Computed values

fluorite-type LuH2
functional: DFT-PBEsol
density of states within about 0.4 eV of the Fermi level: 0.191 states/eV per atom
Drude plasma energy (mean over directions): 5.135 eV
resistivity times mean free path, ρλ (mean over directions): 13.73 10⁻¹⁶ Ω m²

rhombohedral Pt3STe4Se [R3, no. 146]
functional: SCAN+rVV10
density of states within about 0.4 eV of the Fermi level: 0.313 states/eV per atom
energy of mixing from Pt3SSe5 and Pt3STe5 in the R3 structure: 11.76 meV/atom

Fe8SbAs2P [Imm2]
functional: WC
density of states within about 0.4 eV of the Fermi level: 0.966 states/eV per atom
spin polarisation near the Fermi level: -48.31 %
largest spin moment on one atom: 2.370 μB

trigonal Mo3Nb2HfN6 [P312, no. 149]
functional: WC
density of states within about 0.4 eV of the Fermi level: 0.367 states/eV per atom